First-principles data

polar orthorhombic (Pca21) Hf0.5Zr0.5O2 with Y on 6.25% of the cation sites and compensating vacancies on 1.56% of the O sites, (001) film at -3% biaxial strain, one quasi-random Hf15Zr15Y2O63 cell by r2SCAN+rVV10 → effective coordination number around Y 6.3, average bond length of Y 2.232 Å, effective coordination number around Hf 6.7, average bond length of Hf 2.107 Å, effective coordination number around Zr 6.7, average bond length of Zr 2.119 Å
polar orthorhombic (Pca21) ZrO2 with Y on 6.25% of the cation sites and compensating vacancies on 1.56% of the O sites, (001) film at -2% biaxial strain, one quasi-random Zr30Y2O63 cell by r2SCAN+rVV10 → effective coordination number around Y 6.4, average bond length of Y 2.244 Å, effective coordination number around Zr 6.7, average bond length of Zr 2.129 Å, effective coordination number around O 3.4, average bond length of O 2.132 Å